{"compound": "RbCdInI5Br", "space_group": "P1", "method": "LAK", "remark": "doubtful: it includes the strain energy of another functional's geometry", "energy of mixing from RbCdInBr6 and RbCdInI6 in the P312 structure [meV/atom]": -2.397}
{"compound": "RbCdInI4Br2", "space_group": "C2", "method": "LAK", "remark": "doubtful: it includes the strain energy of another functional's geometry", "energy of mixing from RbCdInBr6 and RbCdInI6 in the P312 structure [meV/atom]": -1.938}